Calculated properties

## dimer-reconstructed Ge(100)-(2×1) surface with each dimer atom capped by one Cl, etch step H(g) → H (on its neighbour Ge), with the surface's Ge-Ge parted (the first reaction of H• near the Ge-Ge back bond of (*Ge)2(*GeCl)GeCl), surface unit cell of 1.28 nm²
r2SCAN+rVV10 results
remark: the saddle may be that of another motion
Ge-H separation at the saddle point (bond formed in the reaction): 4.48 Å
lower bound on the imaginary frequency of the transition state: 109 cm^-1